Calculated properties

crystal  system  theory  remark  ΔE_ST (singlet minus triplet) [kJ/mol]
gaseous Ni(N(CH3)2)(acac)  acac: acetylacetonate  ωB97M-V//ωB97X-D3(BJ)  the singlet is spin-contaminated, so the true gap may be twice this  32.3
gaseous Re(NH2NH)Cl4  -  PW6B95-D3(BJ)//ωB97X-D3(BJ)  the singlet is spin-contaminated, so the true gap may be twice this; strong spin-orbit coupling is left out  24.1
gaseous Pt(CH3O)3F3  -  ωB97M-V//ωB97X-D3(BJ)  the singlet is spin-contaminated, so the true gap may be twice this; strong spin-orbit coupling is left out  6.8
gaseous Mo(EtCp)2  -  ωB97M-V//ωB97X-D3(BJ)  the singlet is spin-contaminated, so the true gap may be twice this  29.4